Within PBEsol ΔSCF on r²SCAN+rVV10 geometries, a surface Zn atom (bonded to 3 O, and to Cl of the adsorbate; 1.7 Å below the adsorbate-free surface's top heavy atom) beside reacted Si2Cl6 (split into Cl5Si2 (on O and Zn) and Cl (on Ga)) on bare amorphous InGaZnO4 (coverage 0.86 per nm²) (remark: its lab check passed, but had no case like this; one small patch, and a learned potential made the glass; its calibration, in a metal, may not carry over; other products may be lower) is found to have a core-level Zn 2p3/2 binding energy (from the vacuum level of the adsorbate-free surface, calibrated to one measured line) of 1027.49 eV.